Relaxed structures from a DFT study of an ordered monolayer of the phosphonic acid C4H11O3P (R-PO(OH)2 → RPO3* + H2, R = butyl) on bare Rh(111)

They can include metastable forms, forms that only their symmetry keeps from distorting, and reference structures, such as a clean host or a free molecule. Many lattices were held, and may come from another functional. Learned potentials proposed many of the starting structures, and made any amorphous part.

A slab (8 C, 18 H, 6 O, 2 P and 28 Rh atoms), relaxed in rev-vdW-DF2 with the first 14 atoms held:
62
Lattice="-6.6964 -6.9591 0 4.0178 -2.3197 0 0 0 36" pbc="T T F"
Rh -2.678 -7.732 1
Rh -4.018 -5.413 1
Rh -1.339 -5.413 1
Rh -2.679 -3.093 1
Rh 0 -3.093 1
Rh 2.679 -3.093 1
Rh 1.339 -0.773 1
Rh -5.357 -6.186 3.187
Rh -2.678 -6.186 3.187
Rh 0 -6.186 3.187
Rh -1.339 -3.866 3.187
Rh 1.339 -3.866 3.187
Rh 0 -1.546 3.187
Rh 2.679 -1.546 3.187
Rh -4.018 -6.967 5.37
Rh -1.343 -6.956 5.37
Rh -2.673 -4.633 5.371
Rh 0.005 -4.638 5.373
Rh -1.337 -2.317 5.408
Rh 1.339 -2.326 5.403
Rh 0.001 -0.005 5.372
Rh -5.336 -7.73 7.532
Rh -2.672 -7.698 7.547
Rh -4.016 -5.413 7.495
Rh -1.368 -5.432 7.539
Rh -2.672 -3.111 7.553
Rh 0.001 -3.084 7.567
Rh 2.672 -3.097 7.565
O -5.35 -7.607 9.545
O -2.624 -7.743 9.585
O -1.329 -5.433 9.566
O -2.81 -3.151 9.583
O -0.009 -3.213 9.597
O 2.796 -3.023 9.591
P -6.645 -6.906 10.05
P -0.053 -4.694 10.059
C -6.554 -6.964 11.844
H -4.41 -6.617 11.785
C -0.077 -4.755 11.858
H -1.957 -2.186 12.04
H -0.138 -5.829 12.106
H 0.109 -1.08 12.096
H -1.02 -4.288 12.195
H -3.447 -8.822 12.259
H -1.345 -7.54 12.3
C -5.279 -6.317 12.401
H 1.147 -3.034 12.352
C 1.147 -4.125 12.53
H -2.882 -6.346 13.803
H -4.995 -7.806 13.93
C -5.036 -6.703 13.861
C 1.184 -4.431 14.03
H -2.812 -3.208 14.161
H -0.688 -1.847 14.322
C -3.754 -6.106 14.436
H -5.9 -6.396 14.479
H -3.83 -5.009 14.497
H 0.243 -4.087 14.498
H 2.372 -2.72 14.697
C 2.379 -3.82 14.758
H -3.549 -6.482 15.451
H -1.637 -1.774 15.825

A slab (8 C, 18 H, 6 O, 2 P and 28 Rh atoms), relaxed in rev-vdW-DF2 with the first 14 atoms held:
62
Lattice="-1.3393 6.9591 0 -5.3571 -4.6394 0 0 0 36" pbc="T T F"
Rh -5.357 -3.093 1
Rh -4.018 -0.773 1
Rh -1.339 -0.773 1
Rh -5.357 1.546 1
Rh -2.679 1.546 1
Rh -4.018 3.866 1
Rh -1.339 3.866 1
Rh -5.357 -1.546 3.187
Rh -2.679 -1.546 3.187
Rh -4.018 0.773 3.187
Rh -1.339 0.773 3.187
Rh -5.357 3.093 3.187
Rh -2.679 3.093 3.187
Rh -1.339 5.413 3.187
Rh -4.011 -2.326 5.39
Rh -5.36 0.001 5.387
Rh -2.676 0.01 5.372
Rh -6.689 2.319 5.371
Rh -4.014 2.319 5.375
Rh -1.341 2.315 5.402
Rh -2.68 4.63 5.38
Rh -4 -0.778 7.5
Rh -1.336 -0.776 7.504
Rh -5.382 1.546 7.531
Rh -5.368 -3.108 7.557
Rh -2.666 1.524 7.576
Rh -3.999 3.879 7.56
Rh -1.344 3.876 7.571
O -4.019 -0.848 9.487
O -5.362 1.621 9.541
O -5.389 -3.021 9.595
O -2.797 1.521 9.621
O -3.971 3.784 9.595
O -1.224 3.871 9.619
P -5.299 -1.535 10.047
P -4.065 2.303 10.063
H -2.948 -1.987 11.78
C -5.059 -1.466 11.838
H -3.24 -0.278 11.784
C -4.224 2.267 11.865
H -4.629 1.273 12.116
H -5.013 2.995 12.117
C -3.596 -1.219 12.232
H -5.71 -0.665 12.228
H -5.429 -2.413 12.266
H -2.176 1.796 12.308
H -2.528 3.524 12.311
C -2.926 2.542 12.623
C -3.417 -1.186 13.748
H -1.638 0.065 13.742
H -2.634 5.291 13.727
C -1.969 -0.904 14.143
C -3.092 2.5 14.145
H -3.754 -2.144 14.183
H -4.086 -0.421 14.182
H -3.509 1.522 14.438
H -3.843 3.247 14.452
H -1.027 1.99 14.66
H -1.362 3.733 14.672
C -1.789 2.746 14.909
H -1.831 -0.886 15.236
H -1.952 2.707 15.997

A slab (8 C, 18 H, 6 O, 2 P and 28 Rh atoms), relaxed in rev-vdW-DF2 with the first 14 atoms held:
62
Lattice="-6.6964 -6.9591 0 4.0178 -2.3197 0 0 0 36" pbc="T T F"
Rh -2.678 -7.732 1
Rh -4.018 -5.413 1
Rh -1.339 -5.413 1
Rh -2.679 -3.093 1
Rh 0 -3.093 1
Rh 2.679 -3.093 1
Rh 1.339 -0.773 1
Rh -5.357 -6.186 3.187
Rh -2.678 -6.186 3.187
Rh 0 -6.186 3.187
Rh -1.339 -3.866 3.187
Rh 1.339 -3.866 3.187
Rh 0 -1.546 3.187
Rh 2.679 -1.546 3.187
Rh -2.677 -9.276 5.367
Rh -4.016 -6.955 5.386
Rh -1.338 -6.954 5.393
Rh -2.682 -4.642 5.396
Rh -0.001 -4.644 5.389
Rh -1.342 -2.325 5.368
Rh 1.341 -2.32 5.361
Rh -2.691 -7.742 7.529
Rh -2.674 -3.081 7.549
Rh 0.02 -3.078 7.534
Rh 2.675 -3.092 7.498
Rh 1.333 -0.799 7.541
Rh -4.023 -5.413 7.558
Rh -1.341 -5.408 7.564
O -2.678 -7.854 9.544
O -4.127 -5.479 9.584
O -1.323 -5.29 9.595
O -0.005 -3.07 9.563
O -2.544 -3.034 9.581
O 1.292 -0.76 9.579
P -5.4 -6.237 10.046
P -1.281 -3.809 10.057
C -5.482 -6.183 11.84
H 3.089 -1.888 11.805
C -1.262 -3.749 11.857
H -3.397 -4.021 12.03
H -1.434 -7.429 12.096
H -1.21 -2.675 12.107
H -4.567 -6.642 12.248
H -0.316 -4.208 12.196
H -2.469 -5.484 12.34
H 0.032 -0.977 12.269
C -2.729 -9.162 12.4
C -2.482 -4.394 12.522
C -2.948 -8.815 13.874
H 1.597 -2.231 13.86
H -3.004 -7.716 13.975
C -2.528 -4.096 14.023
H -2.541 -3.001 14.164
H -0.66 -6.638 14.314
H -6.086 -6.807 14.465
H -1.594 -4.453 14.497
H 2.578 -3.592 14.454
C 2.489 -2.495 14.453
H -3.757 -5.798 14.646
C -3.735 -4.7 14.737
H 2.311 -2.176 15.492
H -3.726 -4.455 15.811

A slab (4 C, 9 H, 3 O, 1 P and 16 Rh atoms), relaxed in rev-vdW-DF2 with the first 8 atoms held:
33
Lattice="2.6785 4.6394 0 -5.3571 0 0 0 0 36" pbc="T T F"
Rh -2.679 1.546 1
Rh 0 1.546 1
Rh -1.339 3.866 1
Rh 1.339 3.866 1
Rh -4.018 0.773 3.187
Rh -1.339 0.773 3.187
Rh -2.679 3.093 3.187
Rh 0 3.093 3.187
Rh -0.003 0.01 5.381
Rh -4.009 2.318 5.381
Rh -1.34 2.321 5.377
Rh -0.006 4.634 5.382
Rh 0.02 1.555 7.546
Rh 1.34 3.867 7.512
Rh -2.682 1.525 7.558
Rh -1.356 3.881 7.552
O -2.49 1.393 9.596
O 0.046 1.793 9.569
O -1.571 3.787 9.583
P -1.334 2.324 10.059
C -1.273 2.323 11.858
H 0.7 3.219 11.908
H -0.997 1.295 12.151
H -2.295 2.511 12.232
H -0.62 4.363 12.167
C -0.274 3.344 12.419
C -0.088 3.197 13.931
H 1.855 4.187 14.045
H 0.293 2.182 14.151
H -2.205 0.623 14.356
H -1.072 3.267 14.43
C 0.859 4.242 14.518
H 0.997 4.104 15.602

A slab (4 C, 9 H, 3 O, 1 P and 16 Rh atoms), relaxed in rev-vdW-DF2 with the first 8 atoms held:
33
Lattice="-2.6785 -4.6394 0 4.0178 -2.3197 0 0 0 36" pbc="T T F"
Rh 1.339 -5.413 1
Rh 0 -3.093 1
Rh 2.679 -3.093 1
Rh 1.339 -0.773 1
Rh -1.339 -3.866 3.187
Rh 1.339 -3.866 3.187
Rh 0 -1.547 3.187
Rh 2.679 -1.547 3.187
Rh 0.008 -4.64 5.379
Rh -1.333 -2.323 5.375
Rh 1.342 -2.325 5.379
Rh 4.015 -2.318 5.382
Rh 0.016 -3.103 7.535
Rh 1.342 -0.776 7.5
Rh 1.321 -5.428 7.559
Rh 2.682 -3.071 7.553
O 1.421 -5.414 9.601
O 2.715 -3.161 9.585
O -0.048 -3.06 9.566
P -1.328 -2.323 10.059
H 0.858 -1.79 11.815
C -1.245 -2.331 11.857
H -1.158 -3.393 12.148
H -0.232 -0.447 12.179
H 1.812 -4.274 12.252
C -0.053 -1.518 12.383
H -0.391 -5.786 13.847
C 0.19 -1.746 13.877
H 0.374 -2.823 14.052
H -1.511 -4.489 14.332
H -0.728 -1.498 14.443
C 1.365 -0.931 14.415
H 1.562 -1.153 15.475

A slab (4 C, 9 H, 3 O, 1 P and 16 Rh atoms), relaxed in rev-vdW-DF2 with the first 8 atoms held:
33
Lattice="2.6785 4.6394 0 -5.3571 0 0 0 0 36" pbc="T T F"
Rh -2.679 1.546 1
Rh 0 1.546 1
Rh -1.339 3.866 1
Rh 1.339 3.866 1
Rh -4.018 0.773 3.187
Rh -1.339 0.773 3.187
Rh -2.679 3.093 3.187
Rh 0 3.093 3.187
Rh -5.356 0.001 5.384
Rh -2.682 0.002 5.375
Rh -4.013 2.322 5.376
Rh -1.338 2.315 5.377
Rh -2.678 1.545 7.524
Rh 0.024 1.536 7.549
Rh -1.359 3.85 7.544
Rh 1.336 3.89 7.535
O 0.251 1.635 9.587
O -1.387 3.613 9.576
O 1.146 4.044 9.556
P 0.006 3.101 10.049
C 0.048 3.159 11.847
H -2.368 0.669 11.872
H 1.07 2.859 12.135
H -4.029 0.143 12.167
H -0.644 2.388 12.23
C -0.295 4.549 12.401
C -2.722 0.007 13.908
H -2.56 2.182 13.982
H 1.025 4.442 14.109
H -4.184 1.564 14.358
H -0.608 3.85 14.428
C -3.107 1.368 14.487
H -2.881 1.431 15.563

A slab (4 C, 9 H, 3 O, 1 P and 20 Rh atoms), relaxed in rev-vdW-DF2 with the first 10 atoms held:
37
Lattice="-5.3571 -4.6394 0 4.0178 -2.3197 0 0 0 36" pbc="T T F"
Rh -1.339 -5.413 1
Rh -2.679 -3.093 1
Rh 0 -3.093 1
Rh 2.679 -3.093 1
Rh 1.339 -0.773 1
Rh -4.018 -3.866 3.187
Rh -1.339 -3.866 3.187
Rh 1.339 -3.866 3.187
Rh 0 -1.547 3.187
Rh 2.679 -1.547 3.187
Rh 0.001 -4.65 5.38
Rh -5.346 -4.635 5.383
Rh -2.673 -4.643 5.377
Rh -1.349 -2.322 5.36
Rh 1.337 -2.31 5.363
Rh -1.324 -5.42 7.55
Rh 0.01 -3.08 7.505
Rh 2.678 -3.104 7.507
Rh -2.671 -3.059 7.557
Rh 1.317 -0.796 7.578
O -3.938 -5.421 9.636
O -1.394 -5.368 9.579
O -2.64 -3.147 9.593
P -2.671 -4.63 10.083
H -1.804 -1.987 11.514
H -0.461 -4.147 11.757
C -2.578 -4.622 11.881
H 0.599 -1.883 12.117
H -2.582 -5.685 12.176
H -3.503 -4.17 12.276
C -1.323 -3.9 12.403
C -1.474 -2.38 12.492
C -0.164 -1.71 12.892
H -0.283 -0.62 13.007
H -2.272 -2.136 13.218
H -1.082 -4.297 13.407
H 0.219 -2.106 13.849

A slab (4 C, 9 H, 3 O, 1 P and 20 Rh atoms), relaxed in rev-vdW-DF2 with the first 10 atoms held:
37
Lattice="-5.3571 -4.6394 0 4.0178 -2.3197 0 0 0 36" pbc="T T F"
Rh -1.339 -5.413 1
Rh -2.679 -3.093 1
Rh 0 -3.093 1
Rh 2.679 -3.093 1
Rh 1.339 -0.773 1
Rh -4.018 -3.866 3.187
Rh -1.339 -3.866 3.187
Rh 1.339 -3.866 3.187
Rh 0 -1.547 3.187
Rh 2.679 -1.547 3.187
Rh -2.677 -4.652 5.384
Rh -0.011 -4.644 5.363
Rh -1.342 -2.312 5.359
Rh 1.348 -2.316 5.379
Rh 0.006 -0.003 5.377
Rh -2.671 -3.083 7.507
Rh -0.004 -3.107 7.506
Rh -1.331 -5.38 7.578
Rh 2.655 -3.116 7.552
Rh 1.354 -0.783 7.555
O -1.296 -5.486 9.631
O 2.732 -3.099 9.586
O 1.258 -0.768 9.592
P -0.016 -0.019 10.082
H -1.362 -2.586 11.239
C -0.012 -0.064 11.882
H 0.876 -2.032 12.082
H -4.48 -4.126 12.187
H 3.123 -1.817 12.223
C -1.26 -2.298 12.298
H 1.88 -3.99 12.533
C 0.017 -1.474 12.494
H -0.405 -4.189 12.968
H -2.18 -4.148 13.003
C -1.275 -3.546 13.18
H 0.206 -1.359 13.579
H -1.246 -3.283 14.251

A slab (4 C, 9 H, 3 O, 1 P and 20 Rh atoms), relaxed in rev-vdW-DF2 with the first 10 atoms held:
37
Lattice="-5.3571 -4.6394 0 4.0178 -2.3197 0 0 0 36" pbc="T T F"
Rh -1.339 -5.413 1
Rh -2.679 -3.093 1
Rh 0 -3.093 1
Rh 2.679 -3.093 1
Rh 1.339 -0.773 1
Rh -4.018 -3.866 3.187
Rh -1.339 -3.866 3.187
Rh 1.339 -3.866 3.187
Rh 0 -1.547 3.187
Rh 2.679 -1.547 3.187
Rh -2.688 -4.641 5.36
Rh -0.001 -4.629 5.363
Rh -1.328 -2.315 5.385
Rh 1.345 -2.323 5.377
Rh 0 -0.011 5.381
Rh -1.329 -5.399 7.505
Rh -2.679 -3.105 7.508
Rh -4.009 -5.379 7.552
Rh -0.021 -3.116 7.575
Rh 2.693 -3.1 7.563
O 0.076 -3.092 9.624
O 2.618 -3.048 9.607
O 1.384 -0.822 9.581
P 1.338 -2.3 10.087
H -1.402 -6.32 11.33
H -3.377 -4.792 11.894
C 1.319 -2.207 11.888
H -1.013 -3.973 12.011
H 0.262 -2.055 12.16
H 1.619 -3.193 12.281
C -1.666 -6.005 12.355
C -3.157 -5.72 12.441
H 0.238 -5.005 12.739
C -0.841 -4.782 12.738
H -1.427 -6.854 13.019
H -3.433 -5.542 13.497
H -1.11 -4.41 13.743
